First-principles data

We ran DFT-r2SCAN on LiLuO₂ (space group I4₁/amd) and found that its formation energy is -3.17 eV per atom.
We ran DFT-PBEsol on Ba₃In₃Ge₂₀ (space group Pm3̄n) and found that its formation energy is -0.18 eV per atom.
When Ba2PdPt2B2 (space group C2/m) is calculated with DFT-r2SCAN, the volume is 18.7 Å³ per atom.
When SnAs₂O₇ (space group C2) is calculated with DD-RSH-CAM with spin-orbit coupling, the calculated band gap is 6.78 eV.
We ran DFT-r2SCAN on CsFeP (space group P4/nmm) and found that its net magnetic moment is 0.00 μB per atom.
When Mo3CoB3 (space group Cmcm) is calculated with r²SCAN+rVV10, the formation energy is -0.50 eV per atom.
We ran r²SCAN+U on LiNiF₃ (space group R3c) and found that its density is 4.06 g/cm³ and its energy above competing phases is 9 meV/atom.
When Ti₃Ru₃AlGe₂ (space group P6̄2m) is calculated with DFT-r2SCAN, the volume is 14.5 Å³ per atom.